ScCuOSe [Pmm2, orthorhombic] was studied in MACE-MPA-0 (machine-learned potential), where its formation energy equals -1.62 eV/atom. WReS2Se2 [P3m1] was studied in PBE+D3(BJ), where its volume equals 18.5 Å³/atom.